[DFT-HSE06] Pt3Pb3Se5Te (P3m1): calculated VBM–CBM gap = 0.00 eV
[SevenNet-l3i5 (machine-learned potential)] corundum-type Mg4Ta2O9, ordering with P-3c1 symmetry, 67% of pairs unlike: enthalpy of formation = -2.77 eV/atom
[DFT-HSE06] BaSr3O3 (Imm2), +1% biaxial strain in the (001) plane, other dimensions held: average distance from each atom to its closest neighbor = 2.454 Å, minimum distance from Sr to its nearest neighbors = 2.411 Å, d_max from Sr to its first coordination shell = 2.484 Å
[rev-vdW-DF2] Se2F (C2/m) (remark: doubtful): average distance from the F site to its 2 nearest neighbors = 2.301 Å
[optB88-vdW] C10H10AgN2S8 (P-1): D(E) averaged from about 0.4 eV below to about 0.4 eV above EF = 0.183 states/eV per atom
[DFT-PBEsol] La4RuMn3 (Pmm2): net magnetization = 0.36 μB per atom
[MN15-L] ordered Zr0.75Ti0.25O2 (P-43m), +2.4% biaxial strain parallel to (001) (remark: doubtful): harmonic average of the effective mass of holes over crystal directions = 2.471 mₑ
[DFT-r2SCAN] SrPbZnSb2 (Cmc21): reflectance at 589 nm = 51.11 %, real refractive index (589 nm) = 4.342, imaginary refractive index (589 nm) = 2.643, real refractive index (193 nm) = 0.635, imaginary refractive index (193 nm) = 1.998
[GW (G0W0 from r2SCAN)] InSiO3 (P-31m), ε = -3% along [1-100], all other strain components zero: calculated VBM–CBM gap = 4.46 eV
[HSE06+D3] COTe (R3m), -1% strain applied along the [11-20] axis: cell volume per atom = 30.0 Å3/atom
[DFT-HSE06] V2MnIr9 (P4/mmm) (remark: not the ground state): calculated VBM–CBM gap = 0.00 eV
[DFT-PBEsol] Co4PdNi (Amm2): cell volume per atom = 11.2 Å3/atom